Crystal	Case	Theory	Remark	Transition level below conduction band (0/-1) [eV]
low-density amorphous InGaZnO₄ (5.53 g/cm³) containing one interstitial O₂ molecule	at a site beside a void where it rests at charge 0 as a triplet O2 molecule, with O bonded to no metal, and O bonded to no metal	hybrid DFT (HSE06)	a learned potential made the glass; not checked against measurements, and a related check on crystals missed; one site in one model	0.51